Calculated properties

| compound | case | functional | result |
|---|---|---|---|
| polar orthorhombic (Pca21) ZrO2 with Ga on 6.25% of the cation sites and compensating vacancies on 1.56% of the O sites | clamped to the polar phase's (001) plane at -2% biaxial strain, in its own lowest orientation, one quasi-random Zr30Ga2O63 cell | r²SCAN+rVV10 | cell volume divided by the number of cation sites 33.69 Å3; (σxx + σyy)/2 with z along the plane normal, tensile positive -0.6 GPa |
| AlN (wurtzite), Y content 33.3% of cation sites | (0001) thin film, in-plane biaxial strain -3%, one Al₃₂Y₁₆N₄₈ quasirandom supercell, homogeneous ferroelectric switching along the path through the planar h-BN-like configuration | r²SCAN+rVV10 | cell volume per cation at the saddle point 25.71 Å3; c/a ratio at the transition state 1.737; calculated VBM–CBM gap (at the transition state) 1.95 eV |